{"formula": "amorphous InGaZnO4 (cooled at 270 K/ps)", "case": "Ga atom (bonded to 4 O at 1.80 to 1.91 Å), defect-free, quenched sample 4", "xc": "LAK on r2SCAN geometries", "remark": "such values missed their lab check; a learned potential made the glass", "nuclear quadrupole coupling constant C_Q of ⁷¹Ga [MHz]": 21.6}